DFT results

Within r2SCAN, AlInMgS4 (I-4, No. 82) is found to have an rms vibrational amplitude of magnesium in the c direction at 298 K of 0.130 Å, an rms thermal displacement of Mg atoms normal to the c axis at 298 K of 0.111 Å, an rms vibrational amplitude of indium in the c direction at 298 K of 0.116 Å, an rms thermal displacement of In atoms normal to the c axis at 298 K of 0.105 Å, an rms vibrational amplitude of aluminum in the c direction at 298 K of 0.098 Å and an rms thermal displacement of Al atoms normal to the c axis at 298 K of 0.110 Å.
Ag2NiF4 (Pbam) was studied in r2SCAN+U, where its RMS atomic displacement (Ag, a axis, 298 K) equals 0.103 Å, its rms displacement u_rms of Ag along [010] at T = 298 K equals 0.139 Å, its rms vibrational amplitude of silver in the c direction at 298 K equals 0.141 Å, its RMS atomic displacement (Ni, a axis, 298 K) equals 0.091 Å, its rms displacement u_rms of Ni along [010] at T = 298 K equals 0.103 Å and its rms vibrational amplitude of nickel in the c direction at 298 K equals 0.088 Å.
Within r2SCAN+U, VAlY2O6 (P21/c, No. 14) is found to have an RMS atomic displacement (V, a axis, 298 K) of 0.054 Å, an rms displacement u_rms of V along [010] at T = 298 K of 0.055 Å, an rms vibrational amplitude of vanadium in the c direction at 298 K of 0.055 Å, an RMS atomic displacement (O, a axis, 298 K) of 0.071 Å, an rms displacement u_rms of O along [010] at T = 298 K of 0.069 Å and an rms vibrational amplitude of oxygen in the c direction at 298 K of 0.070 Å.
Within r2SCAN, ZnBaAsF (P4/nmm, No. 129) is found to have an rms vibrational amplitude of barium in the c direction at 298 K of 0.101 Å, an rms thermal displacement of Ba atoms normal to the c axis at 298 K of 0.092 Å, an rms vibrational amplitude of zinc in the c direction at 298 K of 0.113 Å, an rms thermal displacement of Zn atoms normal to the c axis at 298 K of 0.108 Å, an rms vibrational amplitude of arsenic in the c direction at 298 K of 0.097 Å and an rms thermal displacement of As atoms normal to the c axis at 298 K of 0.092 Å.
Co2LiO4 (P2/m, No. 10) was studied in r2SCAN+U, where its RMS atomic displacement (Li, a axis, 298 K) equals 0.207 Å, its rms displacement u_rms of Li along [010] at T = 298 K equals 0.118 Å, its rms vibrational amplitude of lithium in the c direction at 298 K equals 0.130 Å, its RMS atomic displacement (Co, a axis, 298 K) equals 0.051 Å, its rms displacement u_rms of Co along [010] at T = 298 K equals 0.050 Å and its rms vibrational amplitude of cobalt in the c direction at 298 K equals 0.073 Å.
Within r2SCAN+rVV10, C2H3O7PU (P21/c, No. 14) is found to have an RMS atomic displacement (U, a axis, 298 K) of 0.073 Å, an rms displacement u_rms of U along [010] at T = 298 K of 0.077 Å, an rms vibrational amplitude of uranium in the c direction at 298 K of 0.118 Å, an RMS atomic displacement (H, a axis, 298 K) of 0.206 Å, an rms displacement u_rms of H along [010] at T = 298 K of 0.186 Å and an rms vibrational amplitude of hydrogen in the c direction at 298 K of 0.176 Å.
ordered GeTe0.5Se0.5 (R3m, No. 160) was studied in r2SCAN+rVV10, where its rms vibrational amplitude of germanium in the c direction at 298 K equals 0.130 Å, its rms thermal displacement of Ge atoms normal to the c axis at 298 K equals 0.122 Å, its rms vibrational amplitude of tellurium in the c direction at 298 K equals 0.145 Å, its rms thermal displacement of Te atoms normal to the c axis at 298 K equals 0.104 Å, its rms vibrational amplitude of selenium in the c direction at 298 K equals 0.133 Å and its rms thermal displacement of Se atoms normal to the c axis at 298 K equals 0.121 Å.
Within r2SCAN+rVV10, TiAt2 (P-3m1) is found to have an rms vibrational amplitude of titanium in the c direction at 298 K of 0.137 Å, an rms thermal displacement of Ti atoms normal to the c axis at 298 K of 0.137 Å, an rms vibrational amplitude of astatine in the c direction at 298 K of 0.133 Å and an rms thermal displacement of At atoms normal to the c axis at 298 K of 0.131 Å.
KCuZrF7 (Cmcm) was studied in r2SCAN, where its RMS atomic displacement (Zr, a axis, 298 K) equals 0.095 Å, its rms displacement u_rms of Zr along [010] at T = 298 K equals 0.077 Å, its rms vibrational amplitude of zirconium in the c direction at 298 K equals 0.082 Å, its RMS atomic displacement (F, a axis, 298 K) equals 0.140 Å, its rms displacement u_rms of F along [010] at T = 298 K equals 0.131 Å and its rms vibrational amplitude of fluorine in the c direction at 298 K equals 0.114 Å.
Eu7Cl2F12 (P-6) was studied in r2SCAN, where its rms vibrational amplitude of europium in the c direction at 298 K equals 0.091 Å, its rms thermal displacement of Eu atoms normal to the c axis at 298 K equals 0.088 Å, its rms vibrational amplitude of chlorine in the c direction at 298 K equals 0.102 Å, its rms thermal displacement of Cl atoms normal to the c axis at 298 K equals 0.107 Å, its rms vibrational amplitude of fluorine in the c direction at 298 K equals 0.110 Å and its rms thermal displacement of F atoms normal to the c axis at 298 K equals 0.109 Å.
TlPb2Cl5 (P21/c) was studied in r2SCAN+rVV10, where its RMS atomic displacement (Tl, a axis, 298 K) equals 0.170 Å, its rms displacement u_rms of Tl along [010] at T = 298 K equals 0.175 Å, its rms vibrational amplitude of thallium in the c direction at 298 K equals 0.193 Å, its RMS atomic displacement (Pb, a axis, 298 K) equals 0.135 Å, its rms displacement u_rms of Pb along [010] at T = 298 K equals 0.140 Å and its rms vibrational amplitude of lead in the c direction at 298 K equals 0.140 Å.
o-SiP2 (Pnma, No. 62) was studied in r2SCAN+rVV10, where its RMS atomic displacement (Si, a axis, 298 K) equals 0.101 Å, its rms displacement u_rms of Si along [010] at T = 298 K equals 0.084 Å, its rms vibrational amplitude of silicon in the c direction at 298 K equals 0.112 Å, its RMS atomic displacement (P, a axis, 298 K) equals 0.107 Å, its rms displacement u_rms of P along [010] at T = 298 K equals 0.091 Å and its rms vibrational amplitude of phosphorus in the c direction at 298 K equals 0.111 Å.
Within r2SCAN+rVV10, TlSbTeSe (R3m, No. 160) is found to have an rms vibrational amplitude of selenium in the c direction at 298 K of 0.126 Å and an rms thermal displacement of Se atoms normal to the c axis at 298 K of 0.121 Å.
NiSc3C4 (Immm, No. 71) was studied in r2SCAN, where its RMS atomic displacement (C, a axis, 298 K) equals 0.076 Å, its rms displacement u_rms of C along [010] at T = 298 K equals 0.060 Å and its rms vibrational amplitude of carbon in the c direction at 298 K equals 0.064 Å.
Li4O3H3Cl (P21/m, No. 11) was studied in r2SCAN, where its RMS atomic displacement (Li, a axis, 298 K) equals 0.134 Å, its rms displacement u_rms of Li along [010] at T = 298 K equals 0.142 Å, its rms vibrational amplitude of lithium in the c direction at 298 K equals 0.151 Å, its RMS atomic displacement (O, a axis, 298 K) equals 0.122 Å, its rms displacement u_rms of O along [010] at T = 298 K equals 0.130 Å and its rms vibrational amplitude of oxygen in the c direction at 298 K equals 0.140 Å.
Ca5Ge3O11 (P-1, No. 2) was studied in r2SCAN, where its RMS atomic displacement (O, a axis, 298 K) equals 0.100 Å, its rms displacement u_rms of O along [010] at T = 298 K equals 0.098 Å and its rms vibrational amplitude of oxygen in the c direction at 298 K equals 0.096 Å.